Calculated properties

Task: estimate the MACE-MPA-0 (machine-learned potential) result for MnCoHfSi$_2$ (I-4m2) (remark: doubtful: it relaxed to a cell whose proportions differ from the given one's by over 8%).
Answer: formation energy per atom -0.64 eV per atom

Q: What does PBEsol+DMFT give for CrPd12Zn3 (P4/mmm)?
A: The maximum dynamically screened moment of a d shell in the paramagnetic state is 4.115 Bohr magnetons and the max. instantaneous d moment is 4.234 Bohr magnetons.

Task: estimate the r²SCAN result for KHSO$_3$ (P-1) (remark: doubtful).
Answer: directionally averaged hole effective mass (harmonic mean) 4.456 m_e

Q: What does rVV10 give for C$_{10}$H$_4$N$_2$S$_2$ (P-1) (at 2 GPa)?
A: The calculated smallest direct gap is 1.844 eV.

Task: estimate the PET-OMat-S (machine-learned potential) result for CsRbBa$_2$P$_2$ (P-4m2).
Answer: average volume per atom 41.3 Å³ per atom

Task: estimate the r²SCAN result for In3GaP4 (R-3m) (at 1.5 GPa).
Answer: a-axis length 3.798 Å, unit cell dimension c 37.29 Å, crystal density 5.753 g/cc, mean nearest-neighbour distance 2.668 Å, minimum first-shell coordination distance d$_{min}$ of Ga 2.590 Å and maximum first-shell Ga–neighbour separation r$_{max}$ 2.590 Å

Q: What does HISS give for Li$_7$Al (P-1) (on the lattice of Ag7Al)?
A: The calculated band-gap energy is 0.00 eV.

Q: What does HSE06 give for Mg$_6$Ir$_2$Ag (P-3m1)?
A: The calculated band-gap energy is 0.00 eV.